Computed values

| Formula | Space group | Case | Theory | Remark | Result |
|---|---|---|---|---|---|
| CaSnO2 | Pmma | - | DFT-LDA | doubtful | directionally averaged hole effective mass (harmonic mean) 0.377 mₑ |
| Ba2PbTiO6 | Pmm2 | -3.6% uniaxial strain along [100] | r2SCAN meta-GGA | doubtful: two programs disagree under PBEsol | directionally averaged hole effective mass (harmonic mean) 2.301 mₑ |
| monoclinic HfO2 | P2_1/c | -1% biaxial strain in the (100) plane | GGA-PBE | doubtful | directionally averaged hole effective mass (harmonic mean) 2.385 mₑ |
| ordered Si0.5Ge2.5N4 | Cc | -1.6% biaxial strain in the (001) plane | r2SCAN meta-GGA | doubtful | directionally averaged hole effective mass (harmonic mean) 1.660 mₑ |
| ordered ZnTe0.5Se0.5 | P3m1 | - | GGA-PBE | - | directionally averaged hole effective mass (harmonic mean) 0.203 mₑ |
| 3C-GeC | - | - | DFT-LDA | - | directionally averaged hole effective mass (harmonic mean) 0.346 mₑ |
| ordered PbSe0.25Te0.75 | P3m1 | - | GGA-PBE | - | directionally averaged hole effective mass (harmonic mean) 0.378 mₑ |
| MoSeTe | P-3m1 | -2.4% biaxial strain in the (0001) plane | rev-vdW-DF2 | - | directionally averaged hole effective mass (harmonic mean) 2.281 mₑ; energy relative to the unstrained structure 15.86 meV atom⁻¹; mean biaxial stress (tension positive) -4.701 GPa |